DFT results

harmonic transition-state theory on rev-vdW-DF2 gives the reaction Al(CH3)3* → Al(CH3)2* + CH3* on Mo(110) precovered with 10.7 F per nm² (1.12 nm² cell) (remark: this method missed its lab check on clean surfaces' barriers; the layer has a lower arrangement that the search missed; the saddle has no imaginary mode on a rigid slab; the layer rearranges into a higher form than its reference, and a lower one may exist; may be too fast, as any rise to the separated fragments isn't counted) a log10 of the reactive sticking coefficient at 300 °C, neglecting site blocking by the layer of 0.0.